HSE06 hybrid DFT run on rhombohedral Se₃Ti₂ in R-3m finished: electronic density of states near the Fermi level (within about 0.2 eV) = 0.435 states/eV per atom
r2SCAN meta-GGA run on tetragonal CrO₆W in P4/nmm finished: crystal density = 4.912 g/cm3, average nearest-neighbor distance ⟨dNN⟩ = 1.750 Å, lattice parameter a = 5.083 Å, length of lattice vector c = 8.684 Å, mean distance d_avg of the 5 nearest atoms from the Cr site = 1.781 Å
PET-OMat-S (machine-learned potential) run on tetragonal Al₃FeRh₂ in P4/mmm, under +3.6% shear between [100] and [001] finished: E_strain = 6.030 meV per atom, τ_shear = 4.153 GPa
PET-OMat-S (machine-learned potential) run on cubic CuInMgNi in F-43m finished: lowest zone-centre optic mode frequency (negative when imaginary) = 109.4 cm⁻¹
DFT (PBEsol) run on full-Heusler AlCo₂Fe, +2.4% biaxial strain parallel to (110) finished: average volume per atom = 11 Å³ per atom
r2SCAN meta-GGA run on monoclinic La₂NaO₆Ta in P2₁/c, -1.5% (001) biaxial strain, out-of-plane dimension fixed finished: theoretical Eg (direct) = 4.652 eV
GAM run on triclinic N in P-1, +1.5% strain along the [010] axis, no transverse cell relaxation (remark: doubtful) finished: direction-averaged hole mass mh (harmonic mean) = 5.167 m_e
PBEsol+DMFT run on tetragonal BaRhRuSn₂ in P4/nmm finished: highest long-lived on-site d-electron moment in the paramagnetic (PM) phase = 0.119 μB, largest instantaneous d-shell magnetic moment = 1.431 μB, mass enhancement m*/m = 1.135